According to r2SCAN, B5N4P (Imm2) has a lowest ω_opt(Γ) (< 0 if imaginary) of 318.0 1/cm.

At the HSE06 level, trigonal Mg5 P4 Sr1 (P3̄m1) shows a theoretical min. direct gap of 2.652 eV and a mh* (harmonic average over directions) of 0.332 m_e.

According to HSE06, Pt6InGe (P4/mmm) has a bulk modulus B of 229 GPa.

At the PBEsol level, monoclinic Ca2 Ni2 Re1 (C2/m) shows a density of states within about 0.4 eV of the Fermi energy of 0.887 states/eV per atom, an isotropic shear modulus μ (Hill approximation) of 42.40 GPa, a Hill-averaged Young's modulus of 109.7 GPa, a frequency of the highest optical mode at Γ in the computed cell of 255.5 1/cm, a ν (Hill average) of 0.294 and a longitudinal sound velocity vl (polycrystalline) of 4.584 km/s.

At the HSE06 level, CsKGeCl6 (F-43m) shows a formation enthalpy of -1.48 eV/atom.

At the PBEsol level, orthorhombic Mg1 Te2 Zn1 (Pmc2₁) (+1.2% biaxial strain in the (100) plane) shows a V/N of 31.0 Å^3/atom.

According to LDA, tetragonal As2 Ca1 Ir1 Ru1 (I4̄m2) has a V/N of 17.7 Å^3/atom.

At the LDA level, rhombohedral Al3 Mg2 Rh1 (R3̄m) shows a formation enthalpy of -0.43 eV/atom.